Simulation summary

sapphire (Al2O3), O vacancy, neutral charge state / HSE06 (partly with r2SCAN force constants) + T-matrix (remark: not checked against measurements; a lower structure may have been missed; this charge state may not be the stable one) / lowest resonant phonon-scattering frequency, sharp or broad, from the scattering phase shifts 5.6 THz
BN [No. 216], Sn_B defect, net charge +1 e / r2SCAN + T-matrix (remark: not checked against measurements; the defect's scattering is probably a little low; a charged defect's resonance can depend on the cell's size) / lowest resonant phonon-scattering frequency, sharp or broad, from the scattering phase shifts 5.5 THz
3C-SiC [F-43m], Cl on C's site, charge +2, 1 unpaired electron / HSE06 (partly with r2SCAN force constants) + T-matrix (remark: not checked against measurements; the defect's scattering is probably a little low; a charged defect's resonance can depend on the cell's size; leaves out scattering by the defect's spin or reorientation; from a small supercell, whose images affect the defect strongly) / lowest resonant phonon-scattering frequency, sharp or broad, from the scattering phase shifts 6.4 THz
wurtzite BeO [P63mc], As on O's site, neutral, 1 unpaired electron / PBEsol (partly with r2SCAN force constants) + T-matrix (remark: not checked against measurements; leaves out scattering by the defect's spin or reorientation; from a small supercell, whose images affect the defect strongly; rough, as an atom is too loosely held to be harmonic) / lowest resonant phonon-scattering frequency, sharp or broad, from the scattering phase shifts 1.7 THz
rutile SnO2 [P42/mnm], interstitial Mg, charge +2 / HSE06 (partly with r2SCAN force constants) + T-matrix (remark: not checked against measurements; the defect's scattering is probably a little low; a charged defect's resonance can depend on the cell's size) / lowest resonant phonon-scattering frequency, sharp or broad, from the scattering phase shifts 3.0 THz
ZnInGaO4 [R3m], Ca on Zn's site, ordered model, neutral / PBEsol (partly with r2SCAN force constants) + T-matrix (remark: not checked against measurements; the real, disordered material conducts heat much less well) / lowest resonant phonon-scattering frequency, sharp or broad, from the scattering phase shifts 4.3 THz
diamond-cubic Ge, Se_Ge defect, neutral charge state / HSE06 (partly with r2SCAN force constants) + T-matrix (remark: not checked against measurements; rough, as its electronic state depends on the k-points; the force constants are rough) / lowest resonant phonon-scattering frequency, sharp or broad, from the scattering phase shifts 4.8 THz
wurtzite ZnO [P63mc], Bi on Zn's site, charge +1 / HSE06 (partly with r2SCAN force constants) + T-matrix (remark: not checked against measurements; the defect's scattering is probably a little low; a charged defect's resonance can depend on the cell's size) / lowest resonant phonon-scattering frequency, sharp or broad, from the scattering phase shifts 1.4 THz
wurtzite GaN, La_Ga defect, q = +1, 1 unpaired spin / r2SCAN + T-matrix (remark: not checked against measurements; the defect's scattering is probably a little low; a charged defect's resonance can depend on the cell's size; leaves out scattering by the defect's spin or reorientation; rough, as its electronic state depends on the k-points; sensitive to a small gap between the defect's levels) / lowest resonant phonon-scattering frequency, sharp or broad, from the scattering phase shifts 1.6 THz
beta-Si3N4 [No. 176], Sb_Si defect, net charge +1 e / HSE06 (partly with r2SCAN force constants) + T-matrix (remark: not checked against measurements; the defect's scattering is probably a little low; a charged defect's resonance can depend on the cell's size; this method makes the pure crystal's conductivity far too high) / lowest resonant phonon-scattering frequency, sharp or broad, from the scattering phase shifts 4.4 THz
cubic diamond (C), Cl_C defect, net charge +1 e / r2SCAN + T-matrix (remark: not checked against measurements) / lowest resonant phonon-scattering frequency, sharp or broad, from the scattering phase shifts 11 THz
zinc-blende GaP [No. 216], O_i defect, neutral charge state / HSE06 (partly with r2SCAN force constants) + T-matrix (remark: not checked against measurements; rough, as an atom is too loosely held to be harmonic) / lowest resonant phonon-scattering frequency, sharp or broad, from the scattering phase shifts 1.4 THz
2H-AlN, Mo_Al defect, net charge +3 e / PBEsol (partly with r2SCAN force constants) + T-matrix (remark: not checked against measurements; the defect's scattering is probably a little low; a charged defect's resonance can depend on the cell's size; from a small supercell, whose images affect the defect strongly) / lowest resonant phonon-scattering frequency, sharp or broad, from the scattering phase shifts 4.6 THz
bixbyite In2O3 [Ia-3], P on O's site, charge +3, P relaxed off the site, like an interstitial beside a vacancy / HSE06 (partly with r2SCAN force constants) + T-matrix (remark: not checked against measurements; the defect's scattering is probably a little low; a charged defect's resonance can depend on the cell's size) / lowest resonant phonon-scattering frequency, sharp or broad, from the scattering phase shifts 2.0 THz
cubic GaAs, Ir_Ga defect, neutral charge state / r2SCAN + T-matrix (remark: not checked against measurements; rough, as its electronic state depends on the k-points; rough, as its distortion may be an artifact of one k-point) / lowest resonant phonon-scattering frequency, sharp or broad, from the scattering phase shifts 0.91 THz
B1 MgO, Ge_Mg defect, net charge +2 e / PBEsol (partly with r2SCAN force constants) + T-matrix (remark: not checked against measurements; the defect's scattering is probably a little low; a charged defect's resonance can depend on the cell's size) / lowest resonant phonon-scattering frequency, sharp or broad, from the scattering phase shifts 11 THz